DFT results

* cubic AuAl$_{2}$ (purple plague) in Fm$\bar{3}$m, No. 225, Ga$_{Au}$: DFT-r2SCAN (remark: not checked against measurements) dissolution energy of Ga with elemental bulk Ga and Au as reference states 1.30 eV
* amorphous Ta$_{40}$W$_{35}$Si$_{25}$ with one added Ga atom, optimized from starting points in the largest free-volume pockets, avg. over sites: DFT-r2SCAN (remark: not checked against measurements; a learned potential made the glass; an estimate, as the glass settled further at some sites; the glass settled further at some sites) heat of solution relative to bulk Ga 0.67 eV
* Ru2Al3 in I4/mmm, W on Ru's site: RPBE on r²SCAN geometries (remark: not checked against measurements) dissolution energy of W with elemental bulk W and Ru as reference states 2.34 eV
* Rh interstitial in hydrogenated amorphous silicon carbonitride (a-SiCN:H, 21 at.% H), in charge state -1, E$_{F}$ = (E$_{VBM}$ + E$_{CBM}$)/2, averaged over the most favourable site per cell: DFT-r2SCAN (remark: not checked against measurements; the glass is a bond-switching model; the guest binds to a flaw of the glass in some cells) heat of solution relative to bulk Rh -1.01 eV, insertion energy relative to an isolated Rh atom -6.42 eV
* GeO$_{2}$ with an amorphous structure, one N2 molecule, lowest-energy site in one cell, centered 3.13 Å from the nearest atom of the pristine glass, shortest contact N–O 3.08 Å: r²SCAN+rVV10 (remark: not checked against measurements; a learned potential made the glass) E$_{sol}$ (vs. free gas, < 0 if bound) -0.28 eV, ZPE term in the dissolution energy 0.03 eV
* amorphous Sc$_{2}$O$_{3}$ with one added Co atom, in charge state +1, E$_{F}$ = (E$_{VBM}$ + E$_{CBM}$)/2, averaged over the most favourable site per cell: r²SCAN+rVV10 on r²SCAN geometries (remark: not checked against measurements; a learned potential made the glass) heat of solution relative to bulk Co 0.95 eV, insertion energy relative to an isolated Co atom -3.94 eV
* orthorhombic ZrSi$_{2}$ (zirconium disilicide) in Cmcm, No. 63, Sb$_{Zr}$, element-rich limits at μ$_{i}$ = μ$_{i}$(pure element) or where a vacancy formation energy reaches zero, other compounds neglected: optB86b-vdW on r²SCAN geometries (remark: not checked against measurements) heat of solution of bulk antimony at the Zr-rich limit 5.06 eV, heat of solution of bulk antimony at the Si-rich limit 3.05 eV
* trigonal Ta$_{2}$N (ditantalum nitride) in P$\bar{3}$1m, No. 162, Ge$_{Ta}$: RPBE on r²SCAN geometries (remark: not checked against measurements) dissolution energy of Ge with elemental bulk Ge and Ta as reference states 3.11 eV